Calculated properties

| compound | system | theory | remark | result |
|---|---|---|---|---|
| asymmetric 61° (1 -1 0 1)/(8 -3 -5 -7) grain boundary in hcp Ru | - | r2SCAN + Landauer transport | this method missed its lab check; a form of nearly equal energy has another resistance | area-normalized resistance 0.760 fΩ m²; 1 − T̄ for electrons incident from the (1 -1 0 1) grain (T̄ = mean transmission probability) 55.0 %; 1 − T̄ for electrons incident from the (8 -3 -5 -7) grain (T̄ = mean transmission probability) 55.9 %; Landauer conductance per unit area 0.7300 ×10¹⁵ S/m² |
| isolated system of one neutral neon atom and one neutral barium atom | lowest-energy state found, with respect to the isolated atoms | scalar-relativistic MP2 | not checked against measurements | interaction energy at a separation of 0.6 Å 626.6 eV; interaction energy at a separation of 0.7 Å 387.6 eV; interaction energy at a separation of 0.8 Å 238.0 eV; interaction energy at a separation of 0.9 Å 147.3 eV; interaction energy at a separation of 1 Å 93.64 eV; interaction energy at a separation of 1.1 Å 61.69 eV |
| clean (100)-oriented TiN surface | surface Ti atom (bonded to 5 N, and to Cl of the adsorbate; 0.1 Å below the adsorbate-free surface's top heavy atom) beside intact adsorbed SiMe3Cl, surface concentration Γ = 0.86 nm⁻² | r2SCAN ΔSCF on r2SCAN+rVV10 geometries | its lab check passed, but had no case like this; its calibration, in a metal, may not carry over; at best metastable, as a reacted form is lower | Ti 2p3/2 binding energy (referenced to the Fermi level, calibrated to one measured line) 454.82 eV |
| a-SiO2 (4.1 F/nm²) | Mo atom (in Cl3MoO; bonded to O and 3 Cl, and to O of the surface) of reacted MoOCl4 (split into Cl3MoO (on O) and Cl (on Si)), surface concentration Γ = 0.69 nm⁻² | r2SCAN on r2SCAN+rVV10 geometries | one small patch, and a learned potential made the glass; the surface is metastable, as it has a lower form; other products may be lower | Bader charge on Mo in the ground state 2.49 e |
| diffusion of the Ni self-interstitial along the (111) twin boundary in MnP-type NiSi | - | r²SCAN | not checked against measurements; a path might leave an antisite behind | migration barrier along [1-10] 2.11 eV; activation energy for in-plane migration normal to [1-10] 2.19 eV; lowest activation energy for migration along the boundary minus that in the bulk 0.05 eV; migration barrier in the easiest direction minus the bulk's, plus the segregation energy -1.12 eV |
| thermal ALD of Mo on Mo(110) from Mo(C6H6)(CO)3, then HI, then H2 | doses: 10 Pa for 2 s then 100 Pa for 10 s then 100 Pa for 10 s, with 5 s purges | a mean-field microkinetic model on RPBE//rev-vdW-DF2 (worse than guessing on published processes) | this model missed its lab check; the model has no sink for the precursor's carbon, so any that stays limits growth; unlimited, CVD-like growth from an endless supply of gas, with solid C favoured | net growth per cycle of molybdenum at a deposition temperature of 100 °C 0.56 atoms/nm² |
| amorphous InGaZnO4 (a-InGaZnO4) | O atom (bonded to 2 In, 1 Ga and 1 Zn; 2.91 Å from the defect) at an O vacancy (charge 0; the missing O was bonded to 1 In, 1 Ga and 1 Zn; nearest metals Zn at 1.6 Å, Ga at 1.9 Å, In at 1.9 Å, Ga at 2.6 Å and Ga at 3.0 Å) | r²SCAN | such values missed their lab check; a learned potential made the glass | C_Q(¹⁷O) -1.38 MHz; ηQ 0.52 |
| Si | Pt_Si-H_i complex, charge +1, Cs symmetry, local vibrational mode: the 2nd highest of 2, mainly a stretch of Si-H | r²SCAN | the structure may be metastable in r2SCAN; may depend on the cell's size and k-points | change in harmonic wavenumber upon deuteration at the defect's H site -247.3 cm-1; harmonic H/D frequency ratio with the defect's H replaced by D 1.373; harmonic frequency shift on substituting ³⁰Si for ²⁸Si at a neighboring site 1.77 Å from the defect H atom -1.2 cm-1 |
| amorphous InGaZnO_x (In/Ga/Zn molar ratio 1/1/2) | O atom (bonded to 1 In, 1 Ga and 2 Zn; 2.57 Å from the defect) at an O vacancy holding one H (charge +1; as H on metal; the missing O was bonded to 1 In, 1 Ga and 2 Zn; nearest metals Zn at 1.9 Å, Zn at 1.9 Å, In at 2.3 Å, Ga at 2.9 Å and Ga at 3.6 Å) | r²SCAN | such values missed their lab check; a learned potential made the glass; the sign means little, as η is near 1 | C_Q(¹⁷O) -2.05 MHz; ηQ 0.92 |
| a free-standing (011) film of 8 cation layers cut from polar orthorhombic (Pca21) HfO2 | polar axis c, with 5 H2O taken up on each face per 37 Å² cell | r2SCAN+rVV10 | not checked against measurements; includes the effect of the field from its faces' net charge | excess stress per surface in the direction of the 5.22 Å cell edge (positive values tensile) -1.45 N/m; surface excess stress per side of the slab, at right angles to the 5.22 Å cell axis (negative if compressive) -2.77 N/m; magnitude of the shear component of the excess stress per face along the 5.22 Å axis 0.03 N/m |
| the gas-phase dissociative electron attachment e⁻ + CF2I → CFI⁻ + F | - | PBE0-D3(BJ)//ωB97X-D3(BJ) | not checked against measurements | thermodynamic energy threshold E_thr at 0 K 2.62 eV |
| hydroxyl-terminated α-Al2O3(0001) (15.3 μ-OH/nm²) | band of the rock of CH3 bonded to N (mixed with the bend of OH bonded to two Al; the 2nd highest in wavenumber of 3 such; 2 modes per cell) at the reacting site after the step O-H* + SiMe2(NMe2)2 → O-SiMe2(NMe2)* + HNMe2, 1.4 nm² per periodic cell | PBEsol | not checked against measurements; the product may have lower forms | absolute IR intensity A per cell (E-field perpendicular to the surface) 1.9 km/mol |